Simulation summary

When tetragonal Sc2TiNbGe2 (space group P-4m2, #115) is calculated with HSE (remark: doubtful: it includes the strain energy of another functional's geometry), the heat of formation is -0.8 eV per atom.
When Mn replacing Ir (Mn_Ir) in orthorhombic La2IrGe3 (space group Fmmm, #69) (1-in-4 replacement) is calculated with SevenNet-0 (machine-learned potential), the substitution energy is 1.4 eV.
We ran GGA-PBEsol on tetragonal PbCdHg2Se4 (space group I-42m, #121) and found that its volume is 31 Å³ per atom.
We ran GGA-PBEsol on triclinic Hf3Se4 (space group P-1, #2) and found that its DOS within ~0.4 eV of E_F is 0.491 states/eV per atom.
When orthorhombic AgCu5(010) (space group Amm2, #38) (7.9 Å thick film) is calculated with GGA-PBEsol, the γ_surf is 1.6 J m⁻².
We ran TASK on orthorhombic Zn3Cd5SeTe7 (space group Pmm2, #25) (remark: doubtful) and found that its Im(ñ) at 589 nm is 0.030, its index of refraction n for 193 nm light is 1.875 and its Im(ñ) at 193 nm is 1.880.
When a (0001) film of Ru2IrO6 (t_film ≈ 8 Å, surface ∥ parent {111}_cubic) is calculated with r²SCAN, the work function φ is 5.6 eV.
When the (001) surface of Ca3Ir2Zn3 (space group Cmcm) (7.4 Å film) is calculated with r²SCAN, the ⟨d_NN⟩ is 2.649 angstrom, the film thickness (nucleus to nucleus) is 6.134 angstrom and the separation of the closest pair of atoms is 2.437 angstrom.
When Mg replacing Ag (Mg_Ag) in trigonal YAgAl (space group P3m1, #156) (1-in-18 replacement) is calculated with r²SCAN, the DOS within ~0.4 eV of E_F is 0.513 states/eV per atom.
When Cr replacing Fe (Cr_Fe) (next to 3 Co, 10 Fe and 1 Ge) in rhombohedral Fe6CoGe (space group R-3m, #166) (1-in-24 replacement) is calculated with r²SCAN, the unit-cell parameter a is 4.060 angstrom, the lattice parameter c is 19.95 angstrom, the avg. dopant–NN distance (14 neighbors) is 2.657 angstrom and the volume change per atom is 0.266 %.
We ran sX-LDA on orthorhombic Al5PAsSb3(100) (space group Imm2, #44) (8.4 Å thick film) and found that its electron affinity (EA) is 4.3 eV.
When a neutral Ni vacancy in Fe2Co5Ni (space group I4/mmm) (32-atom cell) is calculated with GGA-PBEsol (remark: doubtful: two programs disagree under PBEsol), the DOS within ~0.4 eV of E_F is 1.129 states/eV per atom and the spin polarization near the Fermi level is -42.83 %.
When monoclinic CdPb5S6 (space group C2/m, #12) is calculated with HSE, the Debye temperature Θ_D from the average sound velocity is 217.9 K.
We ran GGA-PBEsol on Pt4PdCu4 (space group I4/mmm) (remark: without LO-TO splitting) and found that its highest Γ-point phonon frequency is 218 cm^-1.
When Sb replacing Se (Sb_Se) (site 1 of 2) in monoclinic Ag2B2SSe3 (space group C2, #5) (1-in-12 replacement) is calculated with GGA-PBEsol (remark: doubtful: the moment doesn't fit the electron count, so bands are partly filled on this k-mesh), the total magnetization of the cell is 0.888 μ_B and the largest atomic spin magnetic moment is 0.200 μ_B.
When P substituting for Al in rhombohedral LaAlO3 (space group R-3c) (12.5% P) is calculated with r²SCAN, the unit-cell parameter a is 5.436 angstrom, the lattice parameter c is 13.20 angstrom, the avg. dopant–NN distance (6 neighbors) is 2.038 angstrom and the volume change per atom is 3.247 %.
We ran HSE12s on monoclinic TiCl3 (space group C2/c, #15) and found that its net magnetization is 0.2 μB/atom.
When Fe replacing Mn (Fe_Mn) (8-fold site) in tetragonal Ti2WMn3 (space group P4/mmm, #123) (16.7% Fe doping) is calculated with r²SCAN, the total magnetization of the cell is 0.001 μ_B and the largest atomic spin magnetic moment is 0.001 μ_B.
When Ti replacing W (Ti_W) in cubic WAl12 (space group Im-3, #204) (1-in-4 replacement) is calculated with r²SCAN, the unit-cell parameter a is 7.552 angstrom, the avg. dopant–NN distance (12 neighbors) is 2.725 angstrom and the volume change per atom is 0.525 %.
When Rh replacing Ti (Rh_Ti) in monoclinic ZrTiSe4 (space group P2/m, #10) (12.5% Rh doping) is calculated with r²SCAN+D3(BJ), the DOS within ~0.4 eV of E_F is 0.173 states/eV per atom.
We ran GGA-PBEsol on tetragonal RhNiCu4 (space group P4/mmm, #123) and found that its heat of formation is 0.1 eV per atom.
We ran LDA on the (010) surface of Ag2CuAl2 (space group Imm2) (3.8 Å film) and found that its work function φ is 4.4 eV.
We ran LDA on rhombohedral GeSi3C (space group R-3m, #166) and found that its DOS within ~0.2 eV of E_F is 0.047 states/eV per atom.
When orthorhombic AgCrSnSe4 (space group Imma, #74) is calculated with r²SCAN, the DOS within ~0.4 eV of E_F is 0.187 states/eV per atom, the spin polarization near the Fermi level is 21.17 % and the largest atomic spin magnetic moment is 3.122 μ_B.
When monoclinic Zr2TiSe3Te3 (space group Cm, #8) is calculated with LDA, the DOS within ~0.2 eV of E_F is 0.261 states/eV per atom.
We ran rev-vdW-DF2 on Sn3S5Se (space group Cm) and found that its heat of formation is -0.5 eV per atom.
When tetragonal MnTe4 (space group P4/mcc, #124) is calculated with PBEsol+DMFT (remark: not the ground state), the largest screened d-shell local moment in the paramagnetic phase is 3.183 μ_B and the maximum equal-time d-shell moment is 3.433 μ_B.
We ran HSE on the (11-20) surface of YGaN2 (space group P3m1) (7.0 Å film) and found that its electron affinity (EA) is 1.8 eV.
We ran r²SCAN on rhombohedral Hf4C3(11-20) (space group R-3m, #166) (4.9 Å thick film) and found that its DOS within ~0.2 eV of E_F is 0.562 states/eV per atom.
We ran GGA-PBEsol on Mn replacing Fe (Mn_Fe) in cubic Fe4PtPd (space group F-43m, #216) (1-in-16 replacement) and found that its DOS within ~0.4 eV of E_F is 0.904 states/eV per atom, its spin polarization near the Fermi level is -0.94 %, its total magnetization of the cell is 38.72 μ_B and its largest atomic spin magnetic moment is 2.376 μ_B.
When a sheet of rhombohedral Ag2CrBr6 (space group R-3, #148) (1-layer) is calculated with r²SCAN+rVV10+SOC, the ionization potential (IP) is 6.5 eV.
We ran HISS+SOC on orthorhombic HfMoGe(001) (space group Pnma, #62) (12.4 Å thick film) and found that its work function φ is 4.5 eV.